We ran r2SCAN ΔSCF on HSE06 geometries on the mean line of the regular O atoms inside the orthorhombic Hf0.5Zr0.5O2 in a stack of Hf0.5Zr0.5O2 (orthorhombic, (100) orientation) on SiO2 (amorphous) (remark: one small model of the interface; the alloy is an ordered stand-in) and found that its core-level O 1s binding energy (from the valence band maximum of orthorhombic Hf0.5Zr0.5O2, calibrated to one measured line) is 527.99 eV.